DFT results

Calculations on a La dopant on a Mg site in ordered Mg<sub>0.25</sub>Zn<sub>0.75</sub>Se (P-43m, no. 215) (an ordered alloy) with HSE06 hybrid DFT yield a shortest La–Se separation, defect charge +1 of 2.81 Å and a displacement of La from the lattice site in charge state +1 of 0.03 Å.